Calculated properties

amorphous phase of InGaZnO<sub>4</sub> (3 K/ps quench), O atom (bonded to 2 In and 1 Ga at 1.86 to 2.08 Å), defect-free, melt-quenched sample 7
functional: HSE06 on r2SCAN geometries
remark: such values missed their lab check; a learned potential made the glass
quadrupole coupling C_Q of ¹⁷O: 5.03 MHz

Ga<sub>2</sub>O<sub>3</sub> in the amorphous phase, O atom (bonded to 3 Ga; 2.43 Å from the defect) at interstitial H (charge -1; as H on metal; nearest metals Ga at 1.5 Å, Ga at 1.9 Å, Ga at 2.9 Å, Ga at 3.2 Å and Ga at 3.3 Å)
functional: LAK on r2SCAN geometries
remark: such values missed their lab check; a learned potential made the glass; usually not the lowest form at this charge
quadrupole coupling C_Q of ¹⁷O: 3.52 MHz

amorphous In-Zn mixed oxide with a molar In-to-Zn ratio of 1:3, O atom (bonded to 1 In and 3 Zn; 2.78 Å from the defect) at an O vacancy (charge 0; the missing O was bonded to 1 In and 3 Zn; nearest metals Zn at 1.4 Å, Zn at 1.8 Å, In at 2.0 Å, Zn at 2.5 Å and Zn at 3.1 Å)
functional: HSE06 on r2SCAN geometries
remark: such values missed their lab check; a learned potential made the glass; the structure isn't a minimum in HSE06
quadrupole coupling C_Q of ¹⁷O: 2.12 MHz

amorphous In-Ga mixed oxide with a molar In-to-Ga ratio of 1:1, O atom (bonded to 4 In; 3.19 Å from the defect) at an O vacancy (charge +2; the missing O was bonded to 4 In; nearest metals In at 2.1 Å, In at 2.2 Å, In at 2.5 Å, In at 2.7 Å and Ga at 3.7 Å)
functional: r2SCAN
remark: such values missed their lab check; a learned potential made the glass
quadrupole coupling C_Q of ¹⁷O: 3.83 MHz
field-gradient asymmetry η: 0.51

amorphous In-Ga-Zn-O (In:Ga:Zn = 1:1:4), O atom (bonded to 1 Ga and 2 Zn; 3.50 Å from the defect) at an O vacancy (charge +2; the missing O was bonded to 1 In and 3 Zn; nearest metals Zn at 1.9 Å, Zn at 2.1 Å, In at 2.2 Å, Zn at 2.5 Å and Zn at 3.6 Å)
functional: LAK on r2SCAN geometries
remark: such values missed their lab check; a learned potential made the glass
quadrupole coupling C_Q of ¹⁷O: 4.04 MHz

amorphous Ga-Zn mixed oxide with a molar Ga-to-Zn ratio of 1:5, O atom (bonded to 1 Ga and 2 Zn; 2.72 Å from the defect) at an O vacancy (charge +2; the missing O was bonded to 1 Ga and 2 Zn; nearest metals Zn at 2.0 Å, Ga at 2.0 Å, Zn at 2.5 Å, Zn at 3.2 Å and Ga at 3.2 Å)
functional: LAK on r2SCAN geometries
remark: such values missed their lab check; a learned potential made the glass
quadrupole coupling C_Q of ¹⁷O: 4.07 MHz

amorphous In-Zn mixed oxide with a molar In-to-Zn ratio of 1:1, O atom (bonded to 2 In and 2 Zn; 3.30 Å from the defect) at interstitial H (charge -1; as H on metal; nearest metals In at 1.8 Å, Zn at 2.3 Å, Zn at 2.7 Å, Zn at 2.9 Å and Zn at 3.0 Å)
functional: HSE06 on r2SCAN geometries
remark: such values missed their lab check; a learned potential made the glass; usually not the lowest form at this charge; includes a lasting rearrangement of the glass
quadrupole coupling C_Q of ¹⁷O: -1.34 MHz

amorphous In-Ga-Zn-O (In:Ga:Zn = 1:4:1), O atom (bonded to 1 In and 2 Ga; 2.85 Å from the defect) at an O vacancy holding one H (charge +1; as H on metal; the missing O was bonded to 1 In and 2 Ga; nearest metals Ga at 1.9 Å, In at 2.5 Å, Ga at 2.9 Å, Ga at 2.9 Å and Ga at 3.3 Å)
functional: LAK on r2SCAN geometries
remark: such values missed their lab check; a learned potential made the glass
quadrupole coupling C_Q of ¹⁷O: 4.24 MHz